Q: What does DFT-PBEsol give for polar Pca2₁ ZrO2 with cation-site fractions of 6.25% Ba and 6.25% W (zero pressure, one Zr28Ba2W2O64 SQS) (remark: not checked against measurements)?
A: The a-axis lattice constant is 5.312 Å, the b is 5.106 Å and the c-axis lattice constant is 5.131 Å.